r2SCAN run on Ti substituting for Co at the coincidence interface of Si-terminated CoSi2(111) with β-Si3N4(0001), most open Co site substituted (one solute per 0.49 nm²), 4:1 commensurate cells, misorientation 0°, Si3N4 strains -1.2% and -1.2% (remark: not checked against measurements; an idealized interface, with no sites tried inside the Si3N4; depends on the coverage, as the cell is narrow) finished: segregation energy from its most stable form, off the lattice sites beside an empty Co site, in bulk CoSi2 (negative if bound) = -0.56 eV
r2SCAN run on Mo substituting for Co at the coincidence interface of Si-terminated CoSi2(111) with N-terminated WC-type TaN(0001), substituting for Co 0.7 Å from the interface plane, one solute atom per 0.86 nm², matched at 7:12 surface cells, rotated by 10.9°, TaN strained by -2.2% and -2.2% (remark: not checked against measurements; an idealized interface, with no sites tried inside the TaN; a lower structure may exist; the clean interface may be only metastable) finished: segregation energy from its most stable form, off the lattice sites beside an empty Co site, in bulk CoSi2 (negative if bound) = -2.20 eV